zinc-blende SiGe (F-43m), Cr on Si's site, an ordered alloy, charge -1, spin 3/2, about C3v symmetry by HSE06 hybrid DFT (remark: may be spin-contaminated) => spin population summed over all Cr atoms 3.70 electrons, spin population summed over all Ge atoms -0.55 electrons, spin population summed over all Si atoms -0.15 electrons
H interstitial close to the Si(001)/HfO2 interface, 0.7 Å into the amorphous HfO2 from interface 1, the upper (001) face of Si against HfO2, bonded to 1 O at charge +1, bonded to 1 Hf + 1 Si at charge -1 by HISS (remark: one site in one model; a metastable level in HSE06; its rebonding leaves an atom further out short of a bond; the same calculation in HSE06 missed its lab check) => trap energy E_T − E_V for the 0/-1 transition, referenced to the Si valence band 0.26 eV
3R-MoS2 (R3m), Er on Mo's site by r²SCAN+rVV10 => N_unpaired (excluding 4f, q = -1) 0.0, N_unpaired (excluding 4f, q = -2) 1, N_unpaired (excluding 4f, q = -3) 0.0
hydroxylated (010) surface of β-Ga2O3 with OH densities of 5.8 nm⁻² (terminal) and 5.8 nm⁻² (bridging), surface O atom (bonded to H and Ga, and to Zr of the adsorbate; accepting an H bond from O; 0.6 Å below the adsorbate-free surface's top heavy atom) beside the adsorbed product of the step O-H* + Zr(NMe2)4 → O-Zr(NMe2)3* + HNMe2, at a coverage of 0.73/nm² by r²SCAN+rVV10 (remark: the product may have lower forms) => O–H bond length 0.96 Å, O–Ga bond length 2.13 Å, O–Zr(ads) bond length 2.25 Å, r(H···A) as hydrogen-bond acceptor from O–H 1.63 Å
amorphous In-Ga-Zn-O (In:Ga:Zn = 1:2:1), In atom (neighbours O at 2.05, 2.07, 2.07 and 2.14 Å; nearest metal Zn at 3.00 Å; 3.61 Å from the defect) at an O vacancy holding one H (charge 0; as H on metal; the missing O was bonded to 1 In and 2 Ga; nearest metals Ga at 1.8 Å, Ga at 2.3 Å, Ga at 3.1 Å, In at 3.4 Å and Ga at 3.5 Å) by HSE06 on r²SCAN geometries (remark: a learned potential made the glass; this form is never the stable one in HSE06) => l = 0 component of the spin population in the atom's PAW augmentation sphere 0.001 electrons, p-projected spin density integrated over the atomic PAW sphere 0.000 electrons, d-orbital spin population in the atom's PAW sphere 0.000 electrons
SiH2I(ads) → SiH2(ads) + I(ads) on clean Si-terminated ZrSi2(021), axes c < a < b by r²SCAN+rVV10//rev-vdW-DF2 (remark: the same calculation in rev-vdW-DF2 missed its lab check; a pose with a barely broken bond is lower) => activation energy from the adsorbed reactant 0.24 eV
monoclinic ZrO2 (P21/c), La on Zr's site next to Si on Zr's site, charge 0, spin 1/2, about C1 symmetry, nucleus: Zr with 7 O at 2.06 to 2.28 Å, 2.19 Å from the atom with the most spin by DD-PBE0 on HSE06 geometries (remark: a lower, rearranged state exists; the isotropic part lacks core polarization) => axial hyperfine parameter b of ⁹¹Zr (defined by A∥ = a + 2b) -1.44 MHz
bare Ir(111), loss peak (mostly the symmetric C-H stretch of CH3 bonded to Ir) in the infrared difference spectrum (after less before, reacting groups only, field normal to the surface, 20 cm-1 line width) of the step Me* → CH2* + H* (earlier: Me is adsorbed alone), 1.0 nm² cell by r²SCAN+rVV10 (remark: not checked against measurements; other bonds also changed, which the equation doesn't show; the product may have lower forms) => decrease in IR intensity per cell (single-line equivalent, matched by peak height) 4.5 km/mol
bixbyite In2O3, Se_O, charge state +4, Se relaxed off-center, resembling an interstitial–vacancy pair, free-carrier scattering neglected by r²SCAN + T-matrix and Boltzmann transport (remark: this method missed its lab check on dopants that give free carriers; the defect's scattering is probably a little low; rough, as it's largely extrapolated to long waves) => lattice thermal conductivity (LTC) with 1 × 10^21 defects/cm^3 at T = 300 K 3.37 W/(m·K)
H-terminated Si(100)-(2×1) with one H per dimer atom, reaction Si-H* + ZrI4 → Si-ZrI3* + HI (ligand exchange on a hydrogen-ended surface), 1.18 nm² supercell by HSE06-D3(BJ)//r²SCAN+rVV10 (remark: not checked against measurements) => initial-state adsorption energy ΔE_ads (negative if energetically favourable) -0.83 eV, E(separated products) − E(separated reactants) 0.83 eV, pre-desorption reaction energy E_rxn (vs. separated reactants) 0.57 eV, E_des of the gas-phase product 0.26 eV
aqueous cleavage of the Si-O bond of Si(OH)3-OGe(OH)3 (a cluster model of SiGe's oxide) by HF with H3PO4, explicit solvation by 3 extra waters, 1 molar etchant in preassociated form, associative channel by LC-ωPBE-D3(BJ)/SMD//B3LYP-D4 (remark: this method missed its lab check) => Gibbs free energy barrier at 25 °C (largest rise from the reactants or any preceding minimum) 59.4 kJ/mol, log10 of the reaction rate per bond in 1/s from the Eyring equation at 25 °C with the preassociated etchant complex at 1 M 2.4
diamond-cubic Ge (Fd-3m), In on Ge's site next to a vacancy of Ge, net spin 0 μB at charge -1 and 1 μB at charge -2 by HISS (remark: it has rearranged away from the named sites; the spin is unsure; such barriers missed their lab check, and real ones can be far lower) => Marcus barrier for valence-band hole capture by the -2 charge state 2.28 eV